First-principles data

I1 S2 Sb1 Sr1 in #19 by r²SCAN+rVV10 → total magnetic moment per atom 0.0 μB/atom
Ge1 Ir3 Zn2 in #129 by r2SCAN → total magnetic moment per atom 0.0 μB/atom